First-principles data

crystal; symmetry; case; method; energy difference ΔE with respect to the unstrained lattice [meV atom⁻¹]; stress along the uniaxial loading direction (positive for tension) [GPa]
ordered GeSe₀.₅Te₀.₅; R3m, #160; uniaxial ε_[1-100] = +3%, ε_⊥ = 0; rVV10; 4.914; 1.791